DFT results

DFT-r2SCAN run on CaHf2Rh3 (P4/mmm, no. 123) finished: bare intraband plasma frequency ħω_p = 4.49 eV, lowest principal unscreened plasma frequency = 3.95 eV, ħω of the lowest plasmon = 11.87 eV, localised surface plasmon Q factor (−ε_1/ε_2) for 633 nm light = 0.32, solar absorptance of an opaque sample = 44 %, daylight transmittance of a 10 nm film = 44 %
DFT-r2SCAN run on SrZn5Ga7 (Imm2, no. 44) finished: bare intraband plasma frequency ħω_p = 6.50 eV, lowest principal unscreened plasma frequency = 6.24 eV, ħω of the lowest plasmon = 12.96 eV, localised surface plasmon Q factor (−ε_1/ε_2) for 633 nm light = 1.1, solar absorptance of an opaque sample = 17 %, daylight transmittance of a 10 nm film = 11 %
DFT-r2SCAN run on Pd2NiSi (Cmcm, no. 63) finished: bare intraband plasma frequency ħω_p = 4.89 eV, lowest principal unscreened plasma frequency = 4.53 eV, ħω of the lowest plasmon = 14.53 eV, localised surface plasmon Q factor (−ε_1/ε_2) for 633 nm light = 0.26, solar absorptance of an opaque sample = 39 %, daylight transmittance of a 10 nm film = 28 %
DFT-r2SCAN run on RhPd (P3m1) finished: bare intraband plasma frequency ħω_p = 5.99 eV, lowest principal unscreened plasma frequency = 4.88 eV, ħω of the lowest plasmon = 8.55 eV, localised surface plasmon Q factor (−ε_1/ε_2) for 633 nm light = 0.98, solar absorptance of an opaque sample = 20 %, daylight transmittance of a 10 nm film = 14 %
DFT-r2SCAN run on V2Rh9Zn (P4/mmm) finished: bare intraband plasma frequency ħω_p = 4.96 eV, lowest principal unscreened plasma frequency = 4.23 eV, ħω of the lowest plasmon = 9.69 eV, localised surface plasmon Q factor (−ε_1/ε_2) for 633 nm light = 0.42, solar absorptance of an opaque sample = 26 %, daylight transmittance of a 10 nm film = 7 %
DFT-r2SCAN run on YPd3AuB (P6/mmm, no. 191) finished: bare intraband plasma frequency ħω_p = 4.54 eV, lowest principal unscreened plasma frequency = 3.89 eV, ħω of the lowest plasmon = 7.05 eV, localised surface plasmon Q factor (−ε_1/ε_2) for 633 nm light = 0.62, solar absorptance of an opaque sample = 39 %, daylight transmittance of a 10 nm film = 33 %
DFT-r2SCAN run on YSc2Al (Immm, no. 71) finished: bare intraband plasma frequency ħω_p = 2.89 eV, lowest principal unscreened plasma frequency = 2.49 eV, ħω of the lowest plasmon = 12.93 eV, localised surface plasmon Q factor (−ε_1/ε_2) for 633 nm light = 0.03, solar absorptance of an opaque sample = 45 %, daylight transmittance of a 10 nm film = 26 %
DFT-r2SCAN run on Sr3Ni2Zn4 (C2/m, no. 12) finished: bare intraband plasma frequency ħω_p = 3.50 eV, lowest principal unscreened plasma frequency = 2.35 eV, ħω of the lowest plasmon = 10.49 eV, localised surface plasmon Q factor (−ε_1/ε_2) for 633 nm light = 0.58, solar absorptance of an opaque sample = 35 %, daylight transmittance of a 10 nm film = 34 %
DFT-r2SCAN run on Mg3Al11 (Immm, no. 71) finished: bare intraband plasma frequency ħω_p = 7.14 eV, lowest principal unscreened plasma frequency = 6.29 eV, ħω of the lowest plasmon = 14.53 eV, localised surface plasmon Q factor (−ε_1/ε_2) for 633 nm light = 1.2, solar absorptance of an opaque sample = 16 %, daylight transmittance of a 10 nm film = 9 %
DFT-r2SCAN run on Pd6AuSn2 (C2/m, no. 12) finished: bare intraband plasma frequency ħω_p = 6.04 eV, lowest principal unscreened plasma frequency = 4.67 eV, localised surface plasmon Q factor (−ε_1/ε_2) for 633 nm light = 0.70, solar absorptance of an opaque sample = 33 %, daylight transmittance of a 10 nm film = 38 %, bandwidth of hyperbolic dispersion = 0.00 eV
DFT-r2SCAN run on Ta2WCr (P4/mmm) finished: bare intraband plasma frequency ħω_p = 6.20 eV, lowest principal unscreened plasma frequency = 5.04 eV, ħω of the lowest plasmon = 22.99 eV, solar absorptance of an opaque sample = 38 %, daylight transmittance of a 10 nm film = 22 %, bandwidth of hyperbolic dispersion = 0.00 eV
DFT-r2SCAN run on V3As2 (P4/m, no. 83) finished: bare intraband plasma frequency ħω_p = 1.63 eV, lowest principal unscreened plasma frequency = 1.45 eV, ħω of the lowest plasmon = 21.42 eV, solar absorptance of an opaque sample = 49 %, daylight transmittance of a 10 nm film = 25 %, bandwidth of hyperbolic dispersion = 0.00 eV
DFT-r2SCAN run on Cr2Ni9Zn (P4/mmm, no. 123) finished: bare intraband plasma frequency ħω_p = 3.18 eV, lowest principal unscreened plasma frequency = 2.74 eV, ħω of the lowest plasmon = 11.60 eV, localised surface plasmon Q factor (−ε_1/ε_2) for 633 nm light = 0.49, solar absorptance of an opaque sample = 31 %, daylight transmittance of a 10 nm film = 14 %
DFT-r2SCAN run on TaIr2Zn (I4/mmm, no. 139) finished: bare intraband plasma frequency ħω_p = 5.63 eV, lowest principal unscreened plasma frequency = 2.99 eV, ħω of the lowest plasmon = 18.12 eV, solar absorptance of an opaque sample = 44 %, daylight transmittance of a 10 nm film = 20 %, bandwidth of hyperbolic dispersion = 1.04 eV
DFT-r2SCAN run on Nb5S2 (C2/c, no. 15) finished: bare intraband plasma frequency ħω_p = 2.99 eV, lowest principal unscreened plasma frequency = 2.12 eV, ħω of the lowest plasmon = 21.84 eV, solar absorptance of an opaque sample = 39 %, daylight transmittance of a 10 nm film = 16 %, bandwidth of hyperbolic dispersion = 0.00 eV
r2SCAN+rVV10 run on TaS5 (P21/m, no. 11) finished: bare intraband plasma frequency ħω_p = 2.66 eV, lowest principal unscreened plasma frequency = 0.81 eV, ħω of the lowest plasmon = 1.15 eV, photon-energy span of the clear window above the plasmon = 0.07 eV, solar absorptance of an opaque sample = 68 %, daylight transmittance of a 10 nm film = 50 %
DFT-r2SCAN run on Zr3Pd4In2 (P-3m1, no. 164) finished: bare intraband plasma frequency ħω_p = 2.22 eV, lowest principal unscreened plasma frequency = 2.09 eV, ħω of the lowest plasmon = 12.20 eV, solar absorptance of an opaque sample = 44 %, daylight transmittance of a 10 nm film = 31 %, bandwidth of hyperbolic dispersion = 0.00 eV
DFT-r2SCAN run on Mg6AuZn2 (P-3m1) finished: bare intraband plasma frequency ħω_p = 6.70 eV, lowest principal unscreened plasma frequency = 6.02 eV, ħω of the lowest plasmon = 11.35 eV, localised surface plasmon Q factor (−ε_1/ε_2) for 633 nm light = 2.0, solar absorptance of an opaque sample = 15 %, daylight transmittance of a 10 nm film = 20 %
DFT-r2SCAN run on MgCuAu3 (C2/c, no. 15) finished: bare intraband plasma frequency ħω_p = 7.54 eV, lowest principal unscreened plasma frequency = 7.15 eV, localised surface plasmon Q factor (−ε_1/ε_2) for 633 nm light = 2.4, solar absorptance of an opaque sample = 21 %, daylight transmittance of a 10 nm film = 44 %, bandwidth of hyperbolic dispersion = 0.00 eV
DFT-r2SCAN run on Zr6Bi2Sb (P-62m, no. 189) finished: bare intraband plasma frequency ħω_p = 2.06 eV, lowest principal unscreened plasma frequency = 1.94 eV, ħω of the lowest plasmon = 16.71 eV, localised surface plasmon Q factor (−ε_1/ε_2) for 633 nm light = 0.26, solar absorptance of an opaque sample = 45 %, daylight transmittance of a 10 nm film = 31 %
DFT-r2SCAN run on Nb4Mo11B20 (Immm, no. 71) finished: bare intraband plasma frequency ħω_p = 5.37 eV, lowest principal unscreened plasma frequency = 4.23 eV, localised surface plasmon Q factor (−ε_1/ε_2) for 633 nm light = 0.67, solar absorptance of an opaque sample = 31 %, daylight transmittance of a 10 nm film = 23 %, bandwidth of hyperbolic dispersion = 0.00 eV
DFT-r2SCAN run on LaPtGa (P63/mmc, no. 194) finished: bare intraband plasma frequency ħω_p = 4.34 eV, lowest principal unscreened plasma frequency = 4.15 eV, ħω of the lowest plasmon = 4.68 eV, photon-energy span of the clear window above the plasmon = 0.00 eV, localised surface plasmon Q factor (−ε_1/ε_2) for 633 nm light = 0.78, solar absorptance of an opaque sample = 40 %
DFT-r2SCAN run on La2RuPN (P4/nmm, no. 129) finished: bare intraband plasma frequency ħω_p = 2.51 eV, ħω of the lowest plasmon = 12.93 eV, solar absorptance of an opaque sample = 56 %, daylight transmittance of a 10 nm film = 35 %, bandwidth of hyperbolic dispersion = 0.00 eV, average interband ε₂ between 800 and 2500 nm = 22
DFT-r2SCAN run on Fe3Au2 (I4/mmm) finished: bare intraband plasma frequency ħω_p = 6.73 eV, lowest principal unscreened plasma frequency = 6.19 eV, localised surface plasmon Q factor (−ε_1/ε_2) for 633 nm light = 0.60, solar absorptance of an opaque sample = 32 %, daylight transmittance of a 10 nm film = 28 %, bandwidth of hyperbolic dispersion = 0.00 eV